Simulation summary

Pd₂AgCu₃ in P4/mmm
functional: PET-OMat-S (machine-learned potential)
shear modulus (VRH average): 35.15 GPa
E_VRH: 97.06 GPa
elastic tensor component C11: 143.4 GPa
elastic tensor component C12: 133.3 GPa
elastic tensor component C13: 128.2 GPa
elastic tensor component C33: 151.9 GPa

ZnB₂SiO₆ in R3̄
functional: MACE-MPA-0 (machine-learned potential)
shear modulus (VRH average): 82.51 GPa
E_VRH: 214.5 GPa
elastic tensor component C11: 426.5 GPa
elastic tensor component C12: 131.3 GPa
elastic tensor component C13: 75.80 GPa
elastic tensor component C33: 254.1 GPa

NaGeAs in P3m1
functional: PBEsol
shear modulus (VRH average): 22.47 GPa
E_VRH: 55.97 GPa
elastic tensor component C11: 92.81 GPa
elastic tensor component C12: 22.16 GPa
elastic tensor component C13: 16.09 GPa

Pb₃MgS₄ in R3̄m
functional: PBEsol
shear modulus (VRH average): 31.84 GPa
E_VRH: 81.86 GPa
elastic tensor component C11: 97.84 GPa
elastic tensor component C12: 41.27 GPa
elastic tensor component C13: 48.95 GPa

Mg₂YAs₂ in P3̄m1
functional: PET-OMAD-S (machine-learned potential)
shear modulus (VRH average): 35.59 GPa
E_VRH: 90.44 GPa
elastic tensor component C11: 107.6 GPa
elastic tensor component C12: 43.17 GPa
elastic tensor component C13: 47.52 GPa
elastic tensor component C33: 99.54 GPa

CrRh₄CuGa₂ in P4/mmm
functional: PET-OMat-S (machine-learned potential)
shear modulus (VRH average): 69.75 GPa
E_VRH: 186.8 GPa
elastic tensor component C11: 314.4 GPa
elastic tensor component C12: 96.51 GPa
elastic tensor component C13: 168.7 GPa
elastic tensor component C33: 240.2 GPa

Al₇PAs₅Sb in R3m
functional: PET-OMat-S (machine-learned potential)
shear modulus (VRH average): 37.39 GPa
E_VRH: 94.07 GPa
elastic tensor component C11: 119.3 GPa
elastic tensor component C12: 39.10 GPa
elastic tensor component C13: 33.32 GPa
elastic tensor component C33: 133.3 GPa

Zn₃Hg₂Te₅ in R3m
functional: Stillinger-Weber (force field)
shear modulus (VRH average): 17.75 GPa
E_VRH: 47.48 GPa
elastic tensor component C11: 79.31 GPa
elastic tensor component C12: 38.49 GPa
elastic tensor component C13: 33.38 GPa
elastic tensor component C33: 71.48 GPa